Computed values

Task: estimate the r2SCAN+rVV10 result for the reaction Ga-O-H* + Ti(OMe)4 → Ga-O-Ti(OMe)3* + MeOH (next cycle's ligand exchange; following O-H* + GaMe3 → O-GaMe2* + CH4 and then O-GaMe2* + H2O → O-GaMe(OH)* + CH4 and then O-GaMe(OH)* + H2O → O-Ga(OH)2* + CH4; the grafted Ga is bonded to one O and one OH of the surface) on α-cristobalite SiO2(101) with 4.9 single silanols per nm² (1.63 nm² cell) (remark: other bonds change too; the reference surface relaxed to a lower form; the starting fragment isn't quite the equation's).
Answer: ΔE_ZPE for the forward barrier from the adsorbed state 0.02 eV